Simulation summary

[hybrid DFT (HSE06)] rock-salt ZnO (Fm-3m), -1.5% uniaxial strain along [111], other dimensions held: calculated Eg = 2.79 eV; vs experimental value: unstrained ZnO (phase not stated): band gap = 3.35 eV (bulk literature value)
[hybrid DFT (HSE06)] NaRb2Se9Ta3 (P-3m1): calculated Eg = 0.00 eV
[hybrid DFT (HSE06)] A15 triniobium germanide, -1.5% (111) biaxial strain: calculated Eg = 0.00 eV; vs experimental value: unstrained Nb3Ge (A15, Pm-3n): band gap = 0 eV (a metal, no gap)
[hybrid DFT (HSE06)] Al3Cu2NiSc2Zr (Amm2), +2.25% biaxial strain parallel to (100), zero out-of-plane strain: calculated Eg = 0.00 eV
[DFT-LDA] Co3Ti5 (P4/mmm), at 6 gigapascals: calculated Eg = 0.00 eV
[DFT-LDA] IrZn2Ge (P63/mmc): calculated Eg = 0.00 eV
[hybrid DFT (HSE06)] SrCF (C2/m): calculated Eg = 5.02 eV
[vdW-DF-C09] Co3FeNi4 (Immm), +1.6% (100) biaxial strain: calculated Eg = 0.00 eV